Computed values

We ran CCSD(T)//PBE0-D3(BJ) on the gas-phase reaction NiCl2(OMe2) → NiCl2 + Me2O (remark: the program warned about an electronic state) and found that its DH_298 (bond dissociation enthalpy) is 109.2 kJ/mol.
When the gas-phase reaction ZrEt(NMe2)3 → Zr(NMe2)3 + Et is calculated with ωB97M(2)//PBE0-D3(BJ) (remark: not checked against measurements), the DH_298 (bond dissociation enthalpy) is 286.6 kJ/mol.
We ran r²SCAN-D4//PBE0-D3(BJ) on the gas-phase reaction Ta(NEt2)5 → Ta(NEt2)4 + NEt2 (remark: not checked against measurements) and found that its DH_298 (bond dissociation enthalpy) is 247.7 kJ/mol.
We ran CCSD(T)//PBE0-D3(BJ) on the gas-phase reaction ZnMe(OH) → Zn(OH) + Me (remark: the same calculation in ωB97M-V missed its lab check) and found that its DH_298 (bond dissociation enthalpy) is 328.5 kJ/mol.
When the gas-phase reaction MoCl4(OiPr) → MoCl3(OiPr) + Cl is calculated with PBE0-D3(BJ), the DH_298 (bond dissociation enthalpy) is 237.3 kJ/mol and the reaction entropy change at 298 K, 1 bar is 142 J/(mol K).
We ran CCSD(T)//PBE0-D3(BJ) on the gas-phase reaction InMe2(NCO) → InMe2 + NCO (remark: not checked against measurements) and found that its DH_298 (bond dissociation enthalpy) is 407.3 kJ/mol.
When the gas-phase reaction RhCp(chd) → RhCp + chd (chd: 1,3-cyclohexadiene) is calculated with CCSD(T)//PBE0-D3(BJ) (remark: not checked against measurements), the DH_298 (bond dissociation enthalpy) is 357.9 kJ/mol.
When the gas-phase reaction CoCp(vtms)(CO) → CoCp(CO) + SiMe3(vinyl) (vtms: vinyltrimethylsilane) is calculated with r²SCAN-D4//PBE0-D3(BJ) (remark: this method missed its lab check), the DH_298 (bond dissociation enthalpy) is 142.6 kJ/mol.
When the gas-phase reaction SiHMe3 → SiMe3 + H is calculated with ωB97M(2)//PBE0-D3(BJ), the DH_298 (bond dissociation enthalpy) is 397.2 kJ/mol.
When the gas-phase reaction Zr(NEt2)4 → Zr(NEt2)3 + NEt2 is calculated with PBE0-D3(BJ) (remark: not checked against measurements), the DH_298 (bond dissociation enthalpy) is 352.5 kJ/mol and the reaction entropy change at 298 K, 1 bar is 208 J/(mol K).
When the gas-phase reaction SeH(OEt) → SeH + OEt is calculated with r²SCAN-D4//PBE0-D3(BJ) (remark: not checked against measurements), the DH_298 (bond dissociation enthalpy) is 195.6 kJ/mol.
When the gas-phase reaction AsH2(OiPr) → AsH2 + OiPr is calculated with PBE0-D3(BJ) (remark: not checked against measurements), the DH_298 (bond dissociation enthalpy) is 267.1 kJ/mol and the reaction entropy change at 298 K, 1 bar is 166 J/(mol K).
When the gas-phase reaction SiF3(O2CH) → SiF3 + O2CH is calculated with ωB97M(2)//PBE0-D3(BJ) (remark: not checked against measurements), the DH_298 (bond dissociation enthalpy) is 525.4 kJ/mol.
We ran r²SCAN-D4//PBE0-D3(BJ) on the gas-phase reaction ZnEt2(thf) → ZnEt2 + THF (thf: tetrahydrofuran) (remark: not checked against measurements) and found that its DH_298 (bond dissociation enthalpy) is 30.7 kJ/mol.
We ran ωB97M-V//PBE0-D3(BJ) on the gas-phase reaction BI2 → BI + I (remark: not checked against measurements) and found that its DH_298 (bond dissociation enthalpy) is 189.7 kJ/mol, its free energy change ΔG for the reaction at 298 K, 1 bar is 158 kJ/mol, its free energy change ΔG for the reaction at 500 K, 1 bar is 137 kJ/mol and its free energy change ΔG for the reaction at 700 K, 1 bar is 115 kJ/mol.
We ran ωB97M-V//PBE0-D3(BJ) on the gas-phase reaction CoCp(CO)(thf) → CoCp(CO) + THF (thf: tetrahydrofuran) (remark: this method missed its lab check; a ground state's spin is unsure) and found that its DH_298 (bond dissociation enthalpy) is 45.7 kJ/mol, its free energy change ΔG for the reaction at 298 K, 1 bar is 0.0 kJ/mol, its free energy change ΔG for the reaction at 500 K, 1 bar is -34 kJ/mol and its free energy change ΔG for the reaction at 700 K, 1 bar is -67 kJ/mol.
We ran r²SCAN-D4//PBE0-D3(BJ) on the gas-phase reaction SnMe → Sn + Me (remark: spin-orbit coupling is treated only roughly) and found that its DH_298 (bond dissociation enthalpy) is 195.5 kJ/mol.
When the gas-phase reaction VO(OtBu)3 → VO(OtBu)2 + OtBu is calculated with PBE0-D3(BJ) (remark: not checked against measurements), the DH_298 (bond dissociation enthalpy) is 351.8 kJ/mol and the reaction entropy change at 298 K, 1 bar is 240 J/(mol K).
We ran CCSD(T)//PBE0-D3(BJ) on the gas-phase reaction InMe2(NHtBu) → InMe2 + NHtBu (remark: not checked against measurements) and found that its DH_298 (bond dissociation enthalpy) is 301.6 kJ/mol.
When the gas-phase reaction Rh(acac)3 → Rh(acac)2 + acac (acac: acetylacetonato) is calculated with PBE0-D3(BJ) (remark: not checked against measurements), the DH_298 (bond dissociation enthalpy) is 276.4 kJ/mol and the reaction entropy change at 298 K, 1 bar is 236 J/(mol K).
We ran ωB97M(2)//PBE0-D3(BJ) on the gas-phase reaction HfCp2H2 → HfCp2H + H (remark: not checked against measurements) and found that its DH_298 (bond dissociation enthalpy) is 312.6 kJ/mol.
When the gas-phase reaction Co(iPr-fmd)3 → Co(iPr-fmd)2 + iPr-fmd (iPr-fmd: N,N'-diisopropylformamidinato) is calculated with ωB97M-V//PBE0-D3(BJ) (remark: not checked against measurements; the functionals disagree widely), the DH_298 (bond dissociation enthalpy) is 163.6 kJ/mol, the free energy change ΔG for the reaction at 298 K, 1 bar is 77 kJ/mol, the free energy change ΔG for the reaction at 500 K, 1 bar is 21 kJ/mol and the free energy change ΔG for the reaction at 700 K, 1 bar is -34 kJ/mol.
When the gas-phase reaction TaMeF4 → TaF4 + Me is calculated with PBE0-D3(BJ), the DH_298 (bond dissociation enthalpy) is 284.9 kJ/mol and the reaction entropy change at 298 K, 1 bar is 153 J/(mol K).
When the gas-phase reaction NI2 → NI + I is calculated with r²SCAN-D4//PBE0-D3(BJ) (remark: not checked against measurements), the DH_298 (bond dissociation enthalpy) is 125.5 kJ/mol.
We ran CCSD(T)//PBE0-D3(BJ) on the gas-phase reaction Hf(OMe)4(NH2Me) → Hf(OMe)4 + MeNH2 (remark: not checked against measurements) and found that its DH_298 (bond dissociation enthalpy) is 70.6 kJ/mol.
We ran CCSD(T)//PBE0-D3(BJ) on the gas-phase reaction SiCl3(OMe) → SiCl2(OMe) + Cl and found that its DH_298 (bond dissociation enthalpy) is 466.9 kJ/mol.
We ran r²SCAN-D4//PBE0-D3(BJ) on the gas-phase reaction CoBr3 → CoBr2 + Br and found that its DH_298 (bond dissociation enthalpy) is 197.0 kJ/mol.
When the gas-phase reaction SiMe3(StBu) → SiMe3 + StBu is calculated with r²SCAN-D4//PBE0-D3(BJ) (remark: not checked against measurements), the DH_298 (bond dissociation enthalpy) is 353.6 kJ/mol.
When the gas-phase reaction Ti(NMe2)3(dmae) → Ti(NMe2)3 + dmae (dmae: 2-dimethylaminoethoxo) is calculated with ωB97M-V//PBE0-D3(BJ) (remark: not checked against measurements; unsure, as CCSD(T) disagrees), the DH_298 (bond dissociation enthalpy) is 432.3 kJ/mol, the free energy change ΔG for the reaction at 298 K, 1 bar is 366 kJ/mol, the free energy change ΔG for the reaction at 500 K, 1 bar is 320 kJ/mol and the free energy change ΔG for the reaction at 700 K, 1 bar is 275 kJ/mol.
When the gas-phase reaction Ir(tfac)3 → Ir(tfac)2 + tfac (tfac: trifluoroacetylacetonato) is calculated with r²SCAN-D4//PBE0-D3(BJ) (remark: not checked against measurements), the DH_298 (bond dissociation enthalpy) is 327.0 kJ/mol.
When the gas-phase reaction W(CO)5(OH2) → W(CO)5 + H2O is calculated with ωB97M(2)//PBE0-D3(BJ) (remark: this method missed its lab check), the DH_298 (bond dissociation enthalpy) is 90.9 kJ/mol.
We ran ωB97M-V//PBE0-D3(BJ) on the gas-phase reaction Al(acnac)3 → Al(acnac)2 + acnac (acnac: 4-methylamino-3-penten-2-onato) (remark: not checked against measurements; the program warned about an electronic state) and found that its DH_298 (bond dissociation enthalpy) is 438.1 kJ/mol, its free energy change ΔG for the reaction at 298 K, 1 bar is 365 kJ/mol, its free energy change ΔG for the reaction at 500 K, 1 bar is 315 kJ/mol and its free energy change ΔG for the reaction at 700 K, 1 bar is 266 kJ/mol.